Calculated properties

With r2SCAN, we obtain for Yb2GeS4 (P2_1/m) a volume of 22 Å³ per atom.
With HSE06, we obtain for NaCaInBr4 (Imma) a computed band gap of 3.9 eV.
With r2SCAN+U+rVV10, we obtain for Cs3CoCl7 (P2_1/c) an other spins edge below the valence band top of 0.11 eV and an other spins edge above the conduction band bottom of 1.12 eV.
With r2SCAN, we obtain for Na2EuP4O12 (P4/nbm) a nearest neighbours (P–O) of 1.49 Å, a nearest neighbours (Na–O) of 2.32 Å and a nearest neighbours (Eu–O) of 2.57 Å.